- Mg2ZrGeO6 (R3): HSE06 hybrid DFT electron effective mass m* 1.00 m_e
- NiSi2P3 (Cm), ordered Imm2 structure: AM05 electronic DOS in a window of about ±0.4 eV centered on the Fermi energy 0.259 states/eV per atom